Crystal  Symmetry  Case  Method  Result
Mg2ZnCdTe4 (magnesium zinc cadmium telluride)  #6  -1.2% (001) biaxial strain  r2SCAN  lowest ω_opt(Γ) (< 0 if imaginary) 32.23 cm-1; average electronic part of the relative permittivity 6.103; orientationally averaged refractive index in the long-wavelength limit 2.470
Nb-Ru-Ni-Al compound NbRuNiAl  #119  pressurized to 4 GPa  PBEsol  lowest ω_opt(Γ) (< 0 if imaginary) 162.6 cm-1